Q: What does r²SCAN+rVV10 give for a surface Ru atom (bonded to 2 H and 9 Ru, and to C of the adsorbate; 0.1 Å above the adsorbate-free surface's top heavy atom; one of 3 alike) beside intact adsorbed CF on Ru(0001)-(1×1)-H with H in all fcc hollows (adsorbed at a surface density of 0.99 × 10¹⁴ per cm²) (remark: at best metastable, as a reacted form is lower; a bond of the surface opens)?
A: The shortest bond length Ru-H is 1.83 Å, the longest bond length Ru-H is 1.85 Å, the shortest bond length Ru-Ru is 2.63 Å, the longest bond length Ru-Ru is 2.75 Å and the bond length Ru-C (to the adsorbate) is 2.00 Å.